Calculated properties

| crystal | symmetry | method | result |
|---|---|---|---|
| NbGa$_2$Al | I-4m2 | DFT-r2SCAN | interband contribution to ε$_2$ at 3 eV 31; interband contribution to ε$_2$ at 5 eV 19 |
| SrPb | Cmcm | DFT-r2SCAN | interband contribution to ε$_2$ at 0.5 eV 6.8; interband contribution to ε$_2$ at 0.75 eV 4.8; interband contribution to ε$_2$ at 1 eV 5.0; interband contribution to ε$_2$ at 1.25 eV 6.4; interband contribution to ε$_2$ at 1.5 eV 9.0; interband contribution to ε$_2$ at 2 eV 23 |
| Ba$_2$Mg$_3$InGe$_4$ | P-4m2 | DFT-r2SCAN | interband contribution to ε$_2$ at 0.5 eV 6.9; interband contribution to ε$_2$ at 0.75 eV 8.3; interband contribution to ε$_2$ at 1 eV 7.5; interband contribution to ε$_2$ at 1.25 eV 8.4; interband contribution to ε$_2$ at 1.5 eV 8.3; interband contribution to ε$_2$ at 2 eV 16 |
| FeZnAl2 | P4/mmm | DFT-r2SCAN | interband contribution to ε$_2$ at 3 eV 19; interband contribution to ε$_2$ at 5 eV 14 |
| CaPt$_2$ZnGa | I-4m2 | DFT-r2SCAN | interband contribution to ε$_2$ at 3 eV 10; interband contribution to ε$_2$ at 5 eV 4.7 |
| Y$_2$RuRhGe$_2$ | Pmc2$_1$ | DFT-r2SCAN | interband contribution to ε$_2$ at 0.5 eV 48; interband contribution to ε$_2$ at 0.75 eV 30; interband contribution to ε$_2$ at 1 eV 28; interband contribution to ε$_2$ at 1.25 eV 26; interband contribution to ε$_2$ at 1.5 eV 21; interband contribution to ε$_2$ at 2 eV 16 |
| Nb$_2$Mo$_4$Si$_5$ | Ibam | DFT-r2SCAN | interband contribution to ε$_2$ at 3 eV 18; interband contribution to ε$_2$ at 5 eV 12 |
| Ti$_4$GeN$_2$S | P-6m2 | DFT-r2SCAN | interband contribution to ε$_2$ at 3 eV 11; interband contribution to ε$_2$ at 5 eV 9.1 |
| La$_4$AuAsSe$_2$ | P2/m | r²SCAN+rVV10 | interband contribution to ε$_2$ at 0.5 eV 41; interband contribution to ε$_2$ at 0.75 eV 31; interband contribution to ε$_2$ at 1 eV 16; interband contribution to ε$_2$ at 1.25 eV 13; interband contribution to ε$_2$ at 1.5 eV 10; interband contribution to ε$_2$ at 2 eV 3.4 |
| YScZn$_2$ | P4/mmm | DFT-r2SCAN | interband contribution to ε$_2$ at 0.5 eV 30; interband contribution to ε$_2$ at 0.75 eV 16; interband contribution to ε$_2$ at 1 eV 12; interband contribution to ε$_2$ at 1.25 eV 20; interband contribution to ε$_2$ at 1.5 eV 20; interband contribution to ε$_2$ at 2 eV 17 |
| AgInSn | P1 | DFT-r2SCAN | interband contribution to ε$_2$ at 0.5 eV 111; interband contribution to ε$_2$ at 0.75 eV 88; interband contribution to ε$_2$ at 1 eV 65; interband contribution to ε$_2$ at 1.25 eV 50; interband contribution to ε$_2$ at 1.5 eV 46; interband contribution to ε$_2$ at 2 eV 26 |
| NiSbTe3 | C2/m | r²SCAN+rVV10 | interband contribution to ε$_2$ at 0.5 eV 57; interband contribution to ε$_2$ at 0.75 eV 44; interband contribution to ε$_2$ at 1 eV 37; interband contribution to ε$_2$ at 1.25 eV 31; interband contribution to ε$_2$ at 1.5 eV 31; interband contribution to ε$_2$ at 2 eV 24 |
| La$_2$Pd$_3$InSn$_4$ | P-4m2 | DFT-r2SCAN | interband contribution to ε$_2$ at 0.5 eV 53; interband contribution to ε$_2$ at 0.75 eV 24; interband contribution to ε$_2$ at 1 eV 19; interband contribution to ε$_2$ at 1.25 eV 18; interband contribution to ε$_2$ at 1.5 eV 18; interband contribution to ε$_2$ at 2 eV 21 |
| Sr$_3$Au$_4$Ga$_4$ | Immm | DFT-r2SCAN | interband contribution to ε$_2$ at 0.5 eV 89; interband contribution to ε$_2$ at 0.75 eV 54; interband contribution to ε$_2$ at 1 eV 36; interband contribution to ε$_2$ at 1.25 eV 27; interband contribution to ε$_2$ at 1.5 eV 20; interband contribution to ε$_2$ at 2 eV 13 |
| SrNi$_2$Sn | R-3m | DFT-r2SCAN | interband contribution to ε$_2$ at 3 eV 6.4; interband contribution to ε$_2$ at 5 eV 4.1 |
| Mg14BiSb | P-6m2 | DFT-r2SCAN | interband contribution to ε$_2$ at 0.5 eV 91; interband contribution to ε$_2$ at 0.75 eV 108; interband contribution to ε$_2$ at 1 eV 80; interband contribution to ε$_2$ at 1.25 eV 57; interband contribution to ε$_2$ at 1.5 eV 42; interband contribution to ε$_2$ at 2 eV 26 |